Simulation summary

AgB (space group I4/mmm); r2SCAN; lowest optical phonon at the zone centre (negative if imaginary) 95.18 cm⁻¹; resistivity from phonons at 300 K (in the basal plane) 11.07 μΩ cm; resistivity from phonons at 300 K (along c) 18.39 μΩ cm; electron-phonon coupling constant λ 0.428; electrons' mean free path at 300 K 9.331 nm
BeCuGaS$_3$ (space group Cm); HSE06; lowest optical phonon at the zone centre (negative if imaginary) 89.38 cm⁻¹
P$_2$Ru$_2$Y (space group I4/mmm), at the lattice parameters of ScRu$_2$P$_2$; r2SCAN; lowest optical phonon at the zone centre (negative if imaginary) 136.6 cm⁻¹
Cl$_2$GaI (space group P$\bar{1}$); r2SCAN+D3(BJ); lowest optical phonon at the zone centre (negative if imaginary) 35.36 cm⁻¹
GaNiY$_2$ (space group P4/mmm); PBEsol; lowest optical phonon at the zone centre (negative if imaginary) 102.0 cm⁻¹
Pt$_2$RhZn (space group Cmmm), biaxially strained by -1.5% in the (001) plane; LDA; lowest optical phonon at the zone centre (negative if imaginary) 68.73 cm⁻¹
ordered Ba$_{0.5}$Sr$_{0.5}$CuP (space group P$\bar{3}$m1); PET-OMAD-S (machine-learned potential); lowest optical phonon at the zone centre (negative if imaginary) 82.68 cm⁻¹
MoN (space group P6$_3$/mmc), biaxially strained by -2.4% in the (10$\bar{1}$0) plane; r2SCAN; lowest optical phonon at the zone centre (negative if imaginary) 120.3 cm⁻¹
ordered Ba$_{0.5}$Sr$_{0.5}$SeO$_3$ (space group R$\bar{3}$); r2SCAN; lowest optical phonon at the zone centre (negative if imaginary) 71.10 cm⁻¹
CuHg2AlS4 (space group I-4); PBEsol; lowest optical phonon at the zone centre (negative if imaginary) 37.09 cm⁻¹; mean lattice thermal conductivity at 300 K 1.334 W/(m K); lattice thermal conductivity across the c axis at 300 K 1.367 W/(m K); mean lattice thermal conductivity at 300 K with a single isotope of each element 1.339 W/(m K)
Hf2MoPd (space group Fm-3m); PBEsol; lowest optical phonon at the zone centre (negative if imaginary) 148.9 cm⁻¹; electron-phonon coupling constant λ 0.110; electrons' mean free path at 300 K 19.49 nm
CuGdO$_2$ (space group P6$_3$/mmc); MACE-MPA-0 (machine-learned potential); lowest optical phonon at the zone centre (negative if imaginary) 32.35 cm⁻¹
SiGe (space group P63mc); r2SCAN; lowest optical phonon at the zone centre (negative if imaginary) 53.95 cm⁻¹
Bi$_2$Cd$_2$Sr (space group P$\bar{3}$m1); HSE06; lowest optical phonon at the zone centre (negative if imaginary) 35.92 cm⁻¹
ordered Mg$_{0.2}$Zn$_{0.8}$Se$_{0.8}$Te$_{0.2}$ (space group Imm2); PET-MAD-S 1.6 (machine-learned potential); lowest optical phonon at the zone centre (negative if imaginary) 43.79 cm⁻¹; mean lattice thermal conductivity at 300 K 11.67 W/(m K); mean lattice thermal conductivity at 300 K with a single isotope of each element 12.25 W/(m K)
K3ClBr2 (space group P-3m1); PBEsol; lowest optical phonon at the zone centre (negative if imaginary) 56.40 cm⁻¹
AgCu2Sn (space group P4mm); PBEsol; lowest optical phonon at the zone centre (negative if imaginary) 69.27 cm⁻¹
wurtzite HgS (space group P63mc); r2SCAN; lowest optical phonon at the zone centre (negative if imaginary) 21.93 cm⁻¹
FeSi$_2$ (space group P4$_2$/mnm), at the lattice parameters of FeGe$_2$; PBEsol; lowest optical phonon at the zone centre (negative if imaginary) 149.6 cm⁻¹
YPdAu4 (space group R3m); r2SCAN; lowest optical phonon at the zone centre (negative if imaginary) 13.98 cm⁻¹
MnPt$_5$ (space group Cmmm), +2% biaxial strain parallel to (010), zero out-of-plane strain; PET-OMat-S (machine-learned potential); lowest optical phonon at the zone centre (negative if imaginary) 82.15 cm⁻¹
Hf5Mo (space group Cmmm), on the lattice of Ta5Mo; HSE06; lowest optical phonon at the zone centre (negative if imaginary) -27.70 cm⁻¹
ordered In$_{0.8}$Al$_{0.2}$P$_{0.6}$Sb$_{0.4}$ (space group Imm2), under 4 GPa pressure; r2SCAN; lowest optical phonon at the zone centre (negative if imaginary) 27.46 cm⁻¹
C$_3$Nb$_3$Zr (space group R3m), under 1.5 GPa pressure; r2SCAN; lowest optical phonon at the zone centre (negative if imaginary) 63.18 cm⁻¹